{"formula": "CdTe2Zn", "sg": "P-4m2", "case": "biaxially strained by +3.6% in the (001) plane", "xc": "DFT-LDA", "strain normal to the (001) plane [%]": -4.591}